CuHgInTe3 [Cm]; r2SCAN+D3(BJ)-ATM+SOC (remark: doubtful: it includes the strain energy of another functional's geometry); formation energy -0.29 eV per atom
SrRhPdP2 [I-4m2]; DFT-HSE06 (remark: doubtful: it includes the strain energy of another functional's geometry); formation energy -0.94 eV per atom
VTaCSe2 [P3m1]; OFR2 (remark: doubtful: it includes the strain energy of another functional's geometry); formation energy -0.81 eV per atom
MnFe5PdNi3 [P4mm]; SOGGA (remark: doubtful: it includes the strain energy of another functional's geometry); formation energy 0.08 eV per atom
HfNiGe2 [P4/nmm]; DFT-HSE06 (remark: doubtful: it includes the strain energy of another functional's geometry); formation energy -0.53 eV per atom
Ti2PtSiGe [Pmc21]; rev-vdW-DF2 (remark: doubtful: it includes the strain energy of another functional's geometry); formation energy -0.73 eV per atom
Lu3In3Te5Se [Cm]; WC (remark: doubtful: it includes the strain energy of another functional's geometry); formation energy -0.95 eV per atom
W3Fe4Ga [Pmmm]; DFT-PBEsol (remark: doubtful); formation energy 0.04 eV per atom
VRh2Ga [P4/mmm]; DFT-PBEsol; formation energy -0.56 eV per atom
Bi2Sb2STe5 [P2/m]; r2SCAN+rVV10 (remark: doubtful: it includes the strain energy of another functional's geometry); formation energy -0.22 eV per atom
SmSeO3Cl [Pnma]; DFT-r2SCAN; formation energy -2.11 eV per atom
CoPd2Ge7Sb [P1]; DFT-HSE06 (remark: doubtful: it includes the strain energy of another functional's geometry); formation energy -0.02 eV per atom
In3AlGaP5 [Pm]; DFT (LDA) (remark: doubtful: it includes the strain energy of another functional's geometry); formation energy -0.30 eV per atom
Ga6Te5Se [Cm]; r2SCAN+D4; formation energy -0.46 eV per atom
Cr3NAs [I4/mcm]; DFT (LDA) (remark: doubtful: it includes the strain energy of another functional's geometry); formation energy -0.46 eV per atom
TiMo2S6 [Cm]; rVV10; formation energy -1.04 eV per atom
W3SiO8 [Immm]; WC (remark: doubtful: it includes the strain energy of another functional's geometry); formation energy -2.21 eV per atom
RaBe2P2 [I4/mmm]; r2SCAN+D3(BJ)-ATM; formation energy -0.80 eV per atom
ordered CaSe0.25Te0.75 [Cmmm]; MACE-MPA-0 (machine-learned potential); formation energy -1.75 eV per atom
Sr4In2Au6SnGe7 [I-42m]; DFT-r2SCAN; formation energy -0.50 eV per atom
CaB2C2 [I4/mcm]; DFT-HSE06; formation energy -0.38 eV per atom
K2SrZn2Se4 [C2/m]; DFT-HSE06; formation energy -1.33 eV per atom
Y5SiSe5 [C2/m]; DFT-r2SCAN; formation energy -1.99 eV per atom
Mg6ZnO7 [I4/mmm]; LAK (remark: doubtful: it includes the strain energy of another functional's geometry); formation energy -2.82 eV per atom
BiSbSeTe2 [Cm]; r2SCAN+D3(BJ); formation energy -0.24 eV per atom
Ta2W6NbMo [Amm2]; WC (remark: doubtful: it includes the strain energy of another functional's geometry); formation energy -0.08 eV per atom
Sr3Sn2GeF18 [R32]; SevenNet-l3i5+D3(BJ) (machine-learned potential); formation energy -3.13 eV per atom
HfZrSe3Te [C2/m]; r2SCAN+D3(BJ); formation energy -1.42 eV per atom
AgMnZrS4 [Imma]; DFT-PBEsol (remark: not the ground state); formation energy -0.88 eV per atom
La2Fe3 [P-3m1]; MS-PBEl (remark: doubtful: it includes the strain energy of another functional's geometry); formation energy 0.10 eV per atom
Rh4CoAl5 [P4/mmm]; r2SCAN+rVV10; formation energy -1.03 eV per atom
KCd2F5 [Immm]; SevenNet-0 (machine-learned potential); formation energy -2.31 eV per atom